DFT results

MgAgAs-type AuPbY, r2SCAN structure; r²SCAN + spin-orbit coupling + Boltzmann transport with a constant mean free path (remark: the same calculation in r2SCAN missed its lab check; its Fermi surface is small, so slight doping could change this greatly; it has a gap, or nearly one, in some functional, so may be no metal; the mean Hall coefficient's sign depends on the scattering that is assumed); ordinary Hall coefficient for ωcτ ≪ 1 at 295 K (RH < 0 for electrons): -36.2 ×10⁻¹⁰ m³/C
NiSbZn in F-43m, r2SCAN structure; HSE06 + Boltzmann transport with a constant mean free path (remark: the same calculation in r2SCAN missed its lab check); ordinary Hall coefficient for ωcτ ≪ 1 at 295 K (RH < 0 for electrons): 1.88 ×10⁻¹⁰ m³/C
hexagonal RuScSi, r2SCAN structure; r²SCAN + spin-orbit coupling + Boltzmann transport with a constant relaxation time (remark: the same calculation in r2SCAN missed its lab check on Hall coefficients for a constant mean free path; the mean Hall coefficient's sign depends on the scattering that is assumed; so anisotropic that a polycrystal's value can lie far from the mean); ordinary Hall coefficient R0 at 295 K in a weak field parallel to a (negative for electron-like carriers): 9.02 ×10⁻¹⁰ m³/C; low-field ordinary Hall coefficient RH at 295 K for B ∥ c: 17.5 ×10⁻¹⁰ m³/C; orientationally averaged weak-field ordinary Hall coefficient at 295 K: 11.8 ×10⁻¹⁰ m³/C
BaSn3 in P63/mmc, r2SCAN structure; r²SCAN + Boltzmann transport with a constant mean free path (remark: this method missed its lab check; so anisotropic that a polycrystal's value can lie far from the mean); ordinary Hall coefficient R0 at 295 K in a weak field parallel to a (negative for electron-like carriers): -2.23 ×10⁻¹⁰ m³/C; low-field ordinary Hall coefficient RH at 295 K for B ∥ c: -12.7 ×10⁻¹⁰ m³/C; orientationally averaged weak-field ordinary Hall coefficient at 295 K: -5.72 ×10⁻¹⁰ m³/C
LuNiGa2 in Cmcm, r2SCAN structure, axes a < c < b; PBEsol + Boltzmann transport with a constant mean free path (remark: the same calculation in r2SCAN missed its lab check); ordinary Hall coefficient R0 at 295 K in a weak field parallel to a (negative for electron-like carriers): 2.29 ×10⁻¹⁰ m³/C; weak-field ordinary Hall coefficient at 295 K with the magnetic field along the b axis: 6.47 ×10⁻¹⁰ m³/C; low-field ordinary Hall coefficient RH at 295 K for B ∥ c: 2.58 ×10⁻¹⁰ m³/C; orientationally averaged weak-field ordinary Hall coefficient at 295 K: 3.78 ×10⁻¹⁰ m³/C
MoPt in Pmma, axes b < a < c; r²SCAN + Boltzmann transport with electron-phonon scattering (remark: this method missed its lab check on Hall coefficients for a constant mean free path; so anisotropic that a polycrystal's value can lie far from the mean); ordinary Hall coefficient R0 at 295 K in a weak field parallel to a (negative for electron-like carriers): 4.87 ×10⁻¹⁰ m³/C; weak-field ordinary Hall coefficient at 295 K with the magnetic field along the b axis: 6.36 ×10⁻¹⁰ m³/C; low-field ordinary Hall coefficient RH at 295 K for B ∥ c: 2.32 ×10⁻¹⁰ m³/C; orientationally averaged weak-field ordinary Hall coefficient at 295 K: 4.51 ×10⁻¹⁰ m³/C; lattice-scattering-limited Hall mobility at 295 K based on averages over directions: 25 cm² V⁻¹ s⁻¹
Heusler InPt2Sc, r2SCAN structure; PBEsol + Boltzmann transport with a constant mean free path (remark: the same calculation in r2SCAN missed its lab check; the lattice has imaginary phonons at 295 K in one or more functionals); ordinary Hall coefficient for ωcτ ≪ 1 at 295 K (RH < 0 for electrons): 0.423 ×10⁻¹⁰ m³/C
BNb5Si3 in P63/mcm, r2SCAN structure; LAK + Boltzmann transport with a constant relaxation time (remark: the same calculation in r2SCAN missed its lab check on Hall coefficients for a constant mean free path; the mean Hall coefficient's sign depends on the scattering that is assumed); ordinary Hall coefficient R0 at 295 K in a weak field parallel to a (negative for electron-like carriers): -5.42 ×10⁻¹⁰ m³/C; low-field ordinary Hall coefficient RH at 295 K for B ∥ c: 1.67 ×10⁻¹⁰ m³/C; orientationally averaged weak-field ordinary Hall coefficient at 295 K: -3.06 ×10⁻¹⁰ m³/C
CaMg2 in P63/mmc, r2SCAN structure; PBEsol + Boltzmann transport with a constant relaxation time (remark: the same calculation in r2SCAN missed its lab check on Hall coefficients for a constant mean free path); ordinary Hall coefficient R0 at 295 K in a weak field parallel to a (negative for electron-like carriers): 1.29 ×10⁻¹⁰ m³/C; low-field ordinary Hall coefficient RH at 295 K for B ∥ c: 1.64 ×10⁻¹⁰ m³/C; orientationally averaged weak-field ordinary Hall coefficient at 295 K: 1.41 ×10⁻¹⁰ m³/C
LaOsGe3 in I4mm, r2SCAN structure; LAK + Boltzmann transport with a constant mean free path (remark: the same calculation in r2SCAN missed its lab check); ordinary Hall coefficient R0 at 295 K in a weak field parallel to a (negative for electron-like carriers): 0.153 ×10⁻¹⁰ m³/C; low-field ordinary Hall coefficient RH at 295 K for B ∥ c: 1.58 ×10⁻¹⁰ m³/C; orientationally averaged weak-field ordinary Hall coefficient at 295 K: 0.629 ×10⁻¹⁰ m³/C
Al5Br2La4 in Cmmm, r2SCAN structure, axes c < a < b; PBEsol + Boltzmann transport with a constant relaxation time (remark: the same calculation in r2SCAN missed its lab check on Hall coefficients for a constant mean free path; so anisotropic that a polycrystal's value can lie far from the mean); ordinary Hall coefficient R0 at 295 K in a weak field parallel to a (negative for electron-like carriers): -12.1 ×10⁻¹⁰ m³/C; weak-field ordinary Hall coefficient at 295 K with the magnetic field along the b axis: -9.49 ×10⁻¹⁰ m³/C; low-field ordinary Hall coefficient RH at 295 K for B ∥ c: -3.44 ×10⁻¹⁰ m³/C; orientationally averaged weak-field ordinary Hall coefficient at 295 K: -8.34 ×10⁻¹⁰ m³/C
Rh9Si5Y4 in R-3m, r2SCAN structure; r²SCAN + Boltzmann transport with a constant relaxation time (remark: this method missed its lab check on Hall coefficients for a constant mean free path; so anisotropic that a polycrystal's value can lie far from the mean); ordinary Hall coefficient R0 at 295 K in a weak field parallel to a (negative for electron-like carriers): 4.04 ×10⁻¹⁰ m³/C; low-field ordinary Hall coefficient RH at 295 K for B ∥ c: 8.12 ×10⁻¹⁰ m³/C; orientationally averaged weak-field ordinary Hall coefficient at 295 K: 5.40 ×10⁻¹⁰ m³/C
Bi2S6Ta3 in P63/mcm, r2SCAN structure; LAK + Boltzmann transport with a constant mean free path (remark: the same calculation in r2SCAN missed its lab check); ordinary Hall coefficient R0 at 295 K in a weak field parallel to a (negative for electron-like carriers): 9.18 ×10⁻¹⁰ m³/C; low-field ordinary Hall coefficient RH at 295 K for B ∥ c: 27.2 ×10⁻¹⁰ m³/C; orientationally averaged weak-field ordinary Hall coefficient at 295 K: 15.2 ×10⁻¹⁰ m³/C
B2GeIr5Mg2 in P4/mbm, r2SCAN structure; HSE06 + Boltzmann transport with a constant mean free path (remark: the same calculation in r2SCAN missed its lab check; a component's sign depends on the scattering that is assumed; so anisotropic that a polycrystal's value can lie far from the mean); ordinary Hall coefficient R0 at 295 K in a weak field parallel to a (negative for electron-like carriers): 3.83 ×10⁻¹⁰ m³/C; low-field ordinary Hall coefficient RH at 295 K for B ∥ c: 1.29 ×10⁻¹⁰ m³/C; orientationally averaged weak-field ordinary Hall coefficient at 295 K: 2.98 ×10⁻¹⁰ m³/C
Ga7Pt3 in Im-3m, r2SCAN structure; r²SCAN + Boltzmann transport with a constant relaxation time (remark: this method missed its lab check on Hall coefficients for a constant mean free path; the mean Hall coefficient's sign depends on the scattering that is assumed); ordinary Hall coefficient for ωcτ ≪ 1 at 295 K (RH < 0 for electrons): -0.062 ×10⁻¹⁰ m³/C
Ca4H12Rh3 in Im-3m, r2SCAN structure; PBEsol + Boltzmann transport with a constant relaxation time (remark: the same calculation in r2SCAN missed its lab check on Hall coefficients for a constant mean free path; the mean Hall coefficient's sign depends on the scattering that is assumed); ordinary Hall coefficient for ωcτ ≪ 1 at 295 K (RH < 0 for electrons): 0.409 ×10⁻¹⁰ m³/C
parkerite-type Bi2Ni3S2, r2SCAN structure, axes c < b < a; PBEsol + Boltzmann transport with a constant mean free path (remark: the same calculation in r2SCAN missed its lab check); orientationally averaged weak-field ordinary Hall coefficient at 295 K: 0.142 ×10⁻¹⁰ m³/C
AuBaSn3 in I4mm, r2SCAN structure; r²SCAN + spin-orbit coupling + Boltzmann transport with a constant mean free path (remark: the same calculation in r2SCAN missed its lab check; so anisotropic that a polycrystal's value can lie far from the mean); ordinary Hall coefficient R0 at 295 K in a weak field parallel to a (negative for electron-like carriers): 14.5 ×10⁻¹⁰ m³/C; low-field ordinary Hall coefficient RH at 295 K for B ∥ c: 8.78 ×10⁻¹⁰ m³/C; orientationally averaged weak-field ordinary Hall coefficient at 295 K: 12.6 ×10⁻¹⁰ m³/C
La4Sb3 in I-43d, r2SCAN structure; r²SCAN + Boltzmann transport with a constant mean free path (remark: this method missed its lab check; without dispersion, so weakly bound layers or chains may lie too far apart; the mean Hall coefficient's sign depends on the scattering that is assumed; the bands' parts of the mean Hall coefficient nearly cancel, so unequal scattering could change even its sign); ordinary Hall coefficient for ωcτ ≪ 1 at 295 K (RH < 0 for electrons): -1.56 ×10⁻¹⁰ m³/C
Pd5InP in P4/mmm, r2SCAN structure; HSE06 + Boltzmann transport with a constant relaxation time (remark: the same calculation in r2SCAN missed its lab check on Hall coefficients for a constant mean free path; a component's sign depends on the scattering that is assumed); ordinary Hall coefficient R0 at 295 K in a weak field parallel to a (negative for electron-like carriers): 2.44 ×10⁻¹⁰ m³/C; low-field ordinary Hall coefficient RH at 295 K for B ∥ c: 4.62 ×10⁻¹⁰ m³/C; orientationally averaged weak-field ordinary Hall coefficient at 295 K: 3.16 ×10⁻¹⁰ m³/C
PdSiSr in P213, r2SCAN structure; r²SCAN + spin-orbit coupling + Boltzmann transport with a constant relaxation time (remark: the same calculation in r2SCAN missed its lab check on Hall coefficients for a constant mean free path); ordinary Hall coefficient for ωcτ ≪ 1 at 295 K (RH < 0 for electrons): 12.8 ×10⁻¹⁰ m³/C
Ga5Pd in I4/mcm, r2SCAN structure; LAK + Boltzmann transport with a constant mean free path (remark: the same calculation in r2SCAN missed its lab check; so anisotropic that a polycrystal's value can lie far from the mean); ordinary Hall coefficient R0 at 295 K in a weak field parallel to a (negative for electron-like carriers): 3.00 ×10⁻¹⁰ m³/C; low-field ordinary Hall coefficient RH at 295 K for B ∥ c: 1.25 ×10⁻¹⁰ m³/C; orientationally averaged weak-field ordinary Hall coefficient at 295 K: 2.42 ×10⁻¹⁰ m³/C
β-WB in Cmcm, r2SCAN structure, axes c < a < b; PBEsol + Boltzmann transport with a constant relaxation time (remark: the same calculation in r2SCAN missed its lab check on Hall coefficients for a constant mean free path); ordinary Hall coefficient R0 at 295 K in a weak field parallel to a (negative for electron-like carriers): -0.862 ×10⁻¹⁰ m³/C; weak-field ordinary Hall coefficient at 295 K with the magnetic field along the b axis: -0.967 ×10⁻¹⁰ m³/C; low-field ordinary Hall coefficient RH at 295 K for B ∥ c: -2.02 ×10⁻¹⁰ m³/C; orientationally averaged weak-field ordinary Hall coefficient at 295 K: -1.28 ×10⁻¹⁰ m³/C
BiPd3 in Pmma, r2SCAN structure, axes c < b < a; PBEsol + Boltzmann transport with a constant relaxation time (remark: the same calculation in r2SCAN missed its lab check on Hall coefficients for a constant mean free path; a component's sign depends on the scattering that is assumed); ordinary Hall coefficient R0 at 295 K in a weak field parallel to a (negative for electron-like carriers): 0.313 ×10⁻¹⁰ m³/C; weak-field ordinary Hall coefficient at 295 K with the magnetic field along the b axis: -7.21 ×10⁻¹⁰ m³/C; low-field ordinary Hall coefficient RH at 295 K for B ∥ c: -1.00 ×10⁻¹⁰ m³/C; orientationally averaged weak-field ordinary Hall coefficient at 295 K: -2.63 ×10⁻¹⁰ m³/C
GaNi2Y2 in Immm, r2SCAN structure, axes a < b < c; HSE06 + Boltzmann transport with a constant mean free path (remark: the same calculation in r2SCAN missed its lab check; a component's sign depends on the scattering that is assumed; so anisotropic that a polycrystal's value can lie far from the mean); ordinary Hall coefficient R0 at 295 K in a weak field parallel to a (negative for electron-like carriers): -2.98 ×10⁻¹⁰ m³/C; weak-field ordinary Hall coefficient at 295 K with the magnetic field along the b axis: 3.56 ×10⁻¹⁰ m³/C; low-field ordinary Hall coefficient RH at 295 K for B ∥ c: 4.35 ×10⁻¹⁰ m³/C; orientationally averaged weak-field ordinary Hall coefficient at 295 K: 1.64 ×10⁻¹⁰ m³/C
B2Mo2Os in Pnnm, r2SCAN structure, axes c < a < b; HSE06 + Boltzmann transport with a constant relaxation time (remark: the same calculation in r2SCAN missed its lab check on Hall coefficients for a constant mean free path); ordinary Hall coefficient R0 at 295 K in a weak field parallel to a (negative for electron-like carriers): -2.10 ×10⁻¹⁰ m³/C; weak-field ordinary Hall coefficient at 295 K with the magnetic field along the b axis: -0.661 ×10⁻¹⁰ m³/C; low-field ordinary Hall coefficient RH at 295 K for B ∥ c: 0.298 ×10⁻¹⁰ m³/C; orientationally averaged weak-field ordinary Hall coefficient at 295 K: -0.820 ×10⁻¹⁰ m³/C
CaSnZn in P63/mmc, r2SCAN structure; r²SCAN + spin-orbit coupling + Boltzmann transport with a constant relaxation time (remark: the same calculation in r2SCAN missed its lab check on Hall coefficients for a constant mean free path; the mean Hall coefficient's sign depends on the scattering that is assumed; so anisotropic that a polycrystal's value can lie far from the mean); ordinary Hall coefficient R0 at 295 K in a weak field parallel to a (negative for electron-like carriers): 73.8 ×10⁻¹⁰ m³/C; low-field ordinary Hall coefficient RH at 295 K for B ∥ c: 83.4 ×10⁻¹⁰ m³/C; orientationally averaged weak-field ordinary Hall coefficient at 295 K: 77.0 ×10⁻¹⁰ m³/C
rock-salt SSc in Fm-3m; r²SCAN + Boltzmann transport with electron-phonon scattering (remark: this method missed its lab check on Hall coefficients for a constant mean free path); ordinary Hall coefficient for ωcτ ≪ 1 at 295 K (RH < 0 for electrons): -1.51 ×10⁻¹⁰ m³/C; μ_Hall (T = 295 K, e-ph scattering only): 4.6 cm² V⁻¹ s⁻¹
Al6Ru in Cmcm, r2SCAN structure, axes b < a < c; HSE06 + Boltzmann transport with a constant mean free path (remark: the same calculation in r2SCAN missed its lab check; a component's sign depends on the scattering that is assumed; so anisotropic that a polycrystal's value can lie far from the mean); ordinary Hall coefficient R0 at 295 K in a weak field parallel to a (negative for electron-like carriers): -1.23 ×10⁻¹⁰ m³/C; weak-field ordinary Hall coefficient at 295 K with the magnetic field along the b axis: -3.78 ×10⁻¹⁰ m³/C; low-field ordinary Hall coefficient RH at 295 K for B ∥ c: 12.3 ×10⁻¹⁰ m³/C; orientationally averaged weak-field ordinary Hall coefficient at 295 K: 2.42 ×10⁻¹⁰ m³/C
B2 BePd, r2SCAN structure; r²SCAN + Boltzmann transport with a constant relaxation time (remark: this method missed its lab check on Hall coefficients for a constant mean free path; the lattice has imaginary phonons at 295 K in one or more functionals; the mean Hall coefficient's sign depends on the scattering that is assumed); ordinary Hall coefficient for ωcτ ≪ 1 at 295 K (RH < 0 for electrons): 0.622 ×10⁻¹⁰ m³/C
tetragonal Be12Ti, r2SCAN structure; r²SCAN + Boltzmann transport with a constant mean free path (remark: this method missed its lab check; so anisotropic that a polycrystal's value can lie far from the mean); ordinary Hall coefficient R0 at 295 K in a weak field parallel to a (negative for electron-like carriers): 1.30 ×10⁻¹⁰ m³/C; low-field ordinary Hall coefficient RH at 295 K for B ∥ c: 6.10 ×10⁻¹⁰ m³/C; orientationally averaged weak-field ordinary Hall coefficient at 295 K: 2.90 ×10⁻¹⁰ m³/C
Hf4CuP in P4/mcc, r2SCAN structure; r²SCAN + Boltzmann transport with a constant mean free path (remark: this method missed its lab check; the bands' parts of the mean Hall coefficient nearly cancel, so unequal scattering could change even its sign); ordinary Hall coefficient R0 at 295 K in a weak field parallel to a (negative for electron-like carriers): 1.69 ×10⁻¹⁰ m³/C; low-field ordinary Hall coefficient RH at 295 K for B ∥ c: 2.03 ×10⁻¹⁰ m³/C; orientationally averaged weak-field ordinary Hall coefficient at 295 K: 1.80 ×10⁻¹⁰ m³/C